formula & symmetry & case & functional & remark & result \\
\hline
chalcopyrite-type CuPN$_{2}$ & - & ε_[110] = +2.25%, uniaxial & r²SCAN & without LO-TO splitting & highest optical phonon frequency at Γ 1025 1/cm \\
Sc$_{3}$S$_{2}$ & No. 166 & ε_[0001] = -1.2%, uniaxial & PBEsol & - & resistivity ρ at 300 K 92.8 μΩ-cm \\
RbPBr6 & C2/m & in the unit cell of RbPCl6 & HSE12 & doubtful & calculated min. direct gap 2.004 eV \\
InGa2P3 & P3m1 & +1.6% biaxial strain in the (0001) plane & PBEsol & - & strain energy E$_{s}$ 5.156 meV/atom; avg. in-plane stress (+ = tension) 2.517 GPa \\